DFT results

[DFT (r2SCAN)] CuMg2AlSe4 (Pmn21): net spin moment = 0.0 Bohr magnetons per atom
[DFT (r2SCAN)] wurtzite BeO (P63mc): net spin moment = 0.0 Bohr magnetons per atom
[r2SCAN+U] MnLaSrSbO6 (Pc, monoclinic): net spin moment = 0.0 Bohr magnetons per atom
[vdW-DF-cx] ZnLi3F6 (R3, rhombohedral) (remark: the magnetic order is undecided): net spin moment = 0.1 Bohr magnetons per atom
[DFT (r2SCAN)] GaCs6Sb3 (P21/m, monoclinic): net spin moment = 0.0 Bohr magnetons per atom
[r2SCANh] half-Heusler RhScTe: net spin moment = 0.0 Bohr magnetons per atom
[DFT (r2SCAN)] ZnZr2 (I4/mcm, tetragonal): net spin moment = 0.0 Bohr magnetons per atom
[DFT (r2SCAN)] SnCdP2 chalcopyrite: net spin moment = 0.0 Bohr magnetons per atom
[r2SCAN+rVV10] BiLaTe (P4/nmm, tetragonal): net spin moment = 0.0 Bohr magnetons per atom
[r2SCAN+rVV10] Na2Sn2Bi (Cmmm): net spin moment = 0.0 Bohr magnetons per atom
[DFT (r2SCAN)] Sc4CoRu (I422): net spin moment = 0.0 Bohr magnetons per atom
[hybrid DFT (HSE06)] Au2CaS2 (I41/amd, tetragonal): net spin moment = 0.0 Bohr magnetons per atom
[DFT (r2SCAN)] Rh4MnMg3 (Im-3m, cubic): net spin moment = 0.0 Bohr magnetons per atom
[DFT (r2SCAN)] Sn3Ni2Ho3 (Cmcm, orthorhombic) (remark: 4f moments left out): net spin moment = 0.0 Bohr magnetons per atom
[DFT (r2SCAN)] BaAs3 (C2/m, monoclinic): net spin moment = 0.0 Bohr magnetons per atom
[r2SCANh] HgCaO2 (R-3m, rhombohedral): net spin moment = 0.0 Bohr magnetons per atom